Simulation summary

Task: estimate the HISS result for Al2Co3V (P4/mmm) (uniaxial strain ε = +2.4% along [001]) (remark: doubtful).
Answer: E(ε) − E(0) 1.275 meV/atom and uniaxial stress (+ tensile, − compressive) 2.041 GPa

Q: What does optB88-vdW give for α-GeTe (+0.75% shear, axes [0001] and [1-100])?
A: The E(ε) − E(0) is 0.122 meV/atom and the σ_shear is 0.145 GPa.

Q: What does r²SCAN+D4 give for K2HOCl (P2_1/m) (uniaxial strain ε = +2% along [001])?
A: The E(ε) − E(0) is 0.821 meV/atom and the uniaxial stress (+ tensile, − compressive) is 0.636 GPa.

Q: What does MACE-MPA-0 (machine-learned potential) give for Pd2PtSn (P4/mmm) (-4.5% biaxial strain in the (001) plane)?
A: The E(ε) − E(0) is 48.80 meV/atom and the mean biaxial stress (tension positive) is -11.30 GPa.

Task: estimate the optB88-vdW result for Mg3N2 (P6_3/mmc) (biaxial ε_∥ = +2%, (0001) plane).
Answer: E(ε) − E(0) 8.369 meV/atom and mean biaxial stress (tension positive) 4.833 GPa

Task: estimate the DFT-PBEsol result for Fr6H2BrCl3 (Cm) (biaxial ε_∥ = -1.5%, (100) plane).
Answer: E(ε) − E(0) 0.864 meV/atom and mean biaxial stress (tension positive) -0.226 GPa

Task: estimate the DFT-r2SCAN result for ZnO2 (Pa-3) (+3% biaxial strain parallel to (001), zero out-of-plane strain).
Answer: E(ε) − E(0) 18.12 meV/atom and mean biaxial stress (tension positive) 9.179 GPa

Q: What does DFT-PBEsol give for ordered Ge0.7Si0.3 (R3m) (biaxial ε_∥ = +1.6%, (11-20) plane)?
A: The E(ε) − E(0) is 5.936 meV/atom and the mean biaxial stress (tension positive) is 2.658 GPa.